Task: estimate the PBEsol result for CoInCu4 (space group Pm).
Answer: density of states within about 0.2 eV of the Fermi energy 0.628 states/eV per atom, spin polarisation near the Fermi level -43.33 % and largest on-site spin moment 1.263 μ_B

Q: What does PBEsol give for Ru2Al3 (space group I4/mmm)?
A: The density of states within about 0.2 eV of the Fermi energy is 0.282 states/eV per atom.